According to r2SCAN ΔSCF on r2SCAN+rVV10 geometries, a surface Ni atom (bonded to 4 Si, and to N and Co of the adsorbate; level with the adsorbate-free surface's top heavy atom) beside intact adsorbed Co(CO)3(NO) on pristine NiSi(010) in the Pnma setting with b as the smallest lattice parameter (coverage 0.89 per nm²) (remark: its lab check passed, but had no case like this; the thin slab distorts; the surface is metastable, as it has a lower form; partly dissociated, with a bond stretched by over 18%; a bond of the surface opens) has a Ni 2p3/2 core-level shift with respect to the substrate line of -0.63 eV, an initial-state Ni 2p3/2 chemical shift referenced to the substrate signal of -0.53 eV and a final-state contribution to the Ni 2p3/2 core-level shift relative to the substrate peak of -0.10 eV.